DFT-PBEsol gives CoAgZn2 in P4/mmm, #123 (remark: doubtful) an electronic DOS in a window of about ±0.2 eV centered on the Fermi energy of 0.515 states/eV per atom. DFT-PBEsol gives AgTaP2 in R-3m (at 2.5 GPa) (remark: doubtful: the k-mesh, or the interpolation on it, may be too coarse) an electronic DOS in a window of about ±0.2 eV centered on the Fermi energy of 0.347 states/eV per atom. r²SCAN+SOC predicts that SnSi2C3 in P3m1, #156 has an electronic DOS in a window of about ±0.2 eV centered on the Fermi energy of 0.144 states/eV per atom. PBE+rVV10L gives TiVO4 in Cmmm, #65 an electronic DOS in a window of about ±0.2 eV centered on the Fermi energy of 0.473 states/eV per atom, a spin polarisation of the electronic states near the Fermi level of 99.14 % and a highest spin magnetic moment among all atomic sites of 0.928 Bohr magnetons. DFT (r2SCAN) predicts that Sr2TiRuO6 in P4/mmm, #123 has an electronic DOS in a window of about ±0.2 eV centered on the Fermi energy of 0.134 states/eV per atom, a spin polarisation of the electronic states near the Fermi level of -90.22 % and a highest spin magnetic moment among all atomic sites of 1.105 Bohr magnetons. DFT (r2SCAN) predicts that YNi2B2C in I4/mmm (-3% uniaxial strain along [001]) has an electronic DOS in a window of about ±0.2 eV centered on the Fermi energy of 0.401 states/eV per atom. revPBE+D3(BJ) predicts that GaAlB2N4 in P3m1, #156 (8 GPa) has an electronic DOS in a window of about ±0.2 eV centered on the Fermi energy of 0.379 states/eV per atom. DFT-PBE predicts that NbSnS4 in Cmmm, #65 has an electronic DOS in a window of about ±0.2 eV centered on the Fermi energy of 0.324 states/eV per atom. r²SCAN+D3(BJ) gives LiSb2 in Cmcm, #63 ((100) plane strained biaxially by +1.5%, remaining dimensions unchanged) an electronic DOS in a window of about ±0.2 eV centered on the Fermi energy of 0.319 states/eV per atom. PW91 gives Ca2Pb3Ga3 in P-4m2 an electronic DOS in a window of about ±0.2 eV centered on the Fermi energy of 0.424 states/eV per atom. DFT-PBE gives Pt3Fe in Pm-3m, #221 (in the Ni3Fe lattice) an electronic DOS in a window of about ±0.2 eV centered on the Fermi energy of 1.076 states/eV per atom, an avg. Fermi velocity v_F of 3.803 10⁵ m/s, a spin polarisation of the electronic states near the Fermi level of -33.48 %, a polycrystalline shear modulus in the Voigt-Reuss-Hill approximation of 272.8 GPa, an aggregate Young's modulus Y (VRH) of 735.6 GPa and an elastic stiffness constant C11 of 1031 GPa. DFT-PBE predicts that PtPd2NiSi2 in P-4m2 (+0.75% biaxial strain in the (100) plane) has an electronic DOS in a window of about ±0.2 eV centered on the Fermi energy of 0.526 states/eV per atom.